Simulation summary

Task: estimate the DFT (r2SCAN) result for monoclinic Ag5Zn7 (C2/m, No. 12) (remark: metallic, and in good metals electrons carry most of the heat).
Answer: Pugh ratio (K/G) 3.82, longitudinal sound velocity 3.91 km/s, shear sound velocity 1.72 km/s, average sound velocity 1.94 km/s, Debye temperature 232 K and lower limit of lattice thermal conductivity 0.66 W m-1 K-1